First-principles data

* MoCoSi (110) (space group F-43m), slab thickness = 3.9 Å: DFT (LDA) workfunction 4.7 eV